Computed values

Ba₃Bi₂Se₆ (C2/m, monoclinic) was studied in r2SCAN+rVV10, where its density-of-states mass of conduction electrons equals 0.89 m_0, its CB effective density of states at room temperature equals 2.1e+19 cm⁻³, its E_CB2 − E_CB1 equals 0.86 eV, its hole effective mass mh* equals 3.4 m_0, its hole DOS effective mass equals 4.2 m_0 and its valence-band effective DOS at room temperature equals 2.2e+20 cm⁻³.